{"compound": "ZnCdSe2", "space_group": "P-4m2", "method": "Stillinger-Weber (force field)", "remark": "doubtful: it includes the strain energy of another functional's geometry", "mixing enthalpy with respect to P4/nmm ZnSe and P4/nmm CdSe [meV atom⁻¹]": 483.0}